DFT results

Task: estimate the ωB97M-V//ωB97X-D3(BJ) result for loss of H⁻ from gaseous InHI⁻ to give InI (remark: not checked against measurements).
Answer: ΔE of dissociation at 0 K 2.48 eV

Task: estimate the r2SCAN ΔSCF result for an In atom (neighbours O at 2.10, 2.18, 2.26 and 2.28 Å; H at 1.73 Å; nearest metal Zn at 3.05 Å; 1.73 Å from the defect) at an O vacancy holding two H (charge 0; as two H on metals; the missing O was bonded to 1 In, 1 Ga and 2 Zn; nearest metals Zn at 2.0 Å, Zn at 2.0 Å, Ga at 2.5 Å, In at 2.8 Å and Zn at 3.1 Å) in amorphous oxide with a metal composition of In:Ga:Zn = 2:1:2 (remark: not checked against measurements; a learned potential made the glass; includes a lasting rearrangement of the glass).
Answer: In 3d core-level binding energy shift relative to the In average in the defect-free film -0.06 eV

Task: estimate the r2SCAN-D4//ωB97X-D3(BJ) result for the gas-phase dissociation n-C6H14 → nBu + C2H5 (parent molecule: hexane) (remark: not checked against measurements).
Answer: bond dissociation energy D_0 3.31 eV

Q: What does HSE06 ΔSCF on r2SCAN+rVV10 geometries give for a Cl atom (in C4H9Cl2HfO; bonded to Hf; one of 2 alike) of the adsorbed product of the step O-HfCl3* + tBuOH → O-HfCl2(OtBu)* + HCl (earlier: HfCl4 binds at O-H and loses Cl as HCl) on SiO2(101) (α-cristobalite, single SiOH: 4.9 nm⁻²) (0.61 nm⁻² coverage) (remark: not checked against measurements; the product may have lower forms)?
A: The Cl 2p3/2 core-electron binding energy shift (ΔCEBE) relative to Cl bound to Hf in an isolated HfCl4 molecule is -1.74 eV.

Task: estimate the r²SCAN result for an O atom (bonded to 2 In, 1 Ga and 1 Zn; 2.85 Å from the defect) at interstitial H (charge -1; as a hydroxyl; nearest metals Zn at 2.5 Å, Zn at 2.5 Å, Zn at 2.6 Å, In at 2.7 Å and In at 2.7 Å) in amorphous oxide with a metal composition of In:Ga:Zn = 2:1:3 (remark: not checked against measurements; a learned potential made the glass; metals trap two of the electrons, and in HSE06 such forms are almost never as stable as charge +1; includes a lasting rearrangement of the glass; without the cell's charged background, about 0.2 eV higher per unit of positive charge; with the core hole its sign may differ).
Answer: O 1s binding energy shift in the initial-state approximation, relative to the O mean in the pristine film -0.26 eV and initial-state oxygen 1s core-electron binding energy minus that of the same atom without the defect 0.00 eV

Task: estimate the PBEsol ΔSCF on r2SCAN+rVV10 geometries result for a surface Si atom (bonded to 3 Co and 3 Si, and to N of the adsorbate; 0.1 Å below the adsorbate-free surface's top heavy atom) beside intact adsorbed pyridine on bare CoSi2(111) slab whose topmost trilayer is Si–Co–Si (0.91 nm⁻² coverage) (remark: its lab check passed, but had no case like this).
Answer: Si 2p3/2 core-level binding energy relative to EF (calibrated against one experimental peak) 99.67 eV and silicon 2p3/2 core-electron binding energy shift (ΔCEBE) from the same level in the substrate 0.09 eV

Q: What does r2SCAN on r2SCAN+rVV10 geometries give for intact adsorbed trimethyl(pyrrolidino)silane on adsorbate-free Ru (0001) facet (0.99 nm⁻² coverage)?
A: The work function of the adsorbate-covered surface is 3.38 eV.

Task: estimate the ωB97M-V//r2SCAN+rVV10 result for HCl adsorbed on a bare GaSb(110) slab (not dissociated, surface concentration 0.63E14 cm-2) (remark: the same calculation in r2SCAN+rVV10 missed its lab check).
Answer: E_ads (negative for stable adsorption) -0.41 eV

Q: What does r²SCAN give for aluminum and fluorine co-doped monoclinic ZrO2 (P21/c) with cation-site and anion-site dopant fractions of 12.5% and 6.25% respectively (0 GPa, Zr28Al4O60F4 quasirandom supercell, single configuration)?
A: The mean strain-clamped static permittivity, electronic plus ionic is 19.1, the lowest principal static κ at fixed strain is 16.0, the intermediate principal static κ at fixed strain is 19.7 and the largest principal static εr at constant strain is 21.5.

Task: estimate the scalar-relativistic ωB97M-V result for a pair of neutral He and V atoms in vacuum (lowest-energy electronic solution found, vs. two non-interacting atoms) (remark: not checked against measurements).
Answer: V(r = 2 Å) 0.358 eV, V(r = 2.2 Å) 0.305 eV and V(r = 2.4 Å) 0.258 eV

Q: What does r2SCAN+rVV10 give for the reaction O-H* + O-HfCl3* → (O)2HfCl2* + HCl (later ligand exchange; following O-H* + HfCl4 → O-HfCl3* + HCl; the grafted Hf is bonded to one O and one OH of the surface) on a-InGaZnO4 surface, OH coverage 6.9 nm⁻² (slab model with a 1.16 nm² lateral cell) (remark: not checked against measurements; one patch of a glass that a learned potential made)?
A: The ΔE to the non-interacting products (reaction energy) is 1.57 eV and the reaction energy including product desorption, at the best site found is 1.52 eV.

Task: estimate the HSE06 on r2SCAN+rVV10 geometries result for polar o-ZrO2 with 3.12% of the cations replaced by Si (unstressed, one Zr31SiO64 SQS, uniform polarization inversion, polar → tetragonal → reversed polar) (remark: not checked against measurements; the path passes a structure below both polar states).
Answer: energy barrier for polarization reversal 6.0 meV per formula unit